Simulation summary

* Sc<sub>4</sub>HfN<sub>4</sub> (R-3m, rhombohedral), N<sub>i</sub> defect: r²SCAN binding energy of a single interstitial N atom 4.74 eV, volume occupied by a single inserted N atom -3.9 Å^3, change in total magnetic moment of the cell on adding one N atom 0.00 μB
* Ag2HgSnTe2Se2 (C2), start: HSE06: G₀W₀@HSE06 lowest direct HSE06+G0W0 bandgap 0.57 eV, minimum direct gap minus fundamental gap (G0W0 on HSE06) 0.00 eV